DD-PBE0 on HSE06 geometries run on 4H-SiC (space group P63mc), vacancy of Si, 4H polytype, charge -3, spin 1/2, on the quasi-cubic site of Si, about Cs symmetry finished: net spin magnetization summed over all C sites = 0.95 electrons, net spin magnetization summed over all Si sites = 0.05 electrons